First-principles data

1. Ge3PS4Y8 (space group R-3m, #166): r2SCAN meta-GGA elastic constant C11 148 GPa, elastic constant C12 41.7 GPa, elastic constant C13 49.9 GPa, elastic constant C33 135 GPa, elastic constant C44 67.1 GPa, elastic constant C14 -13.7 GPa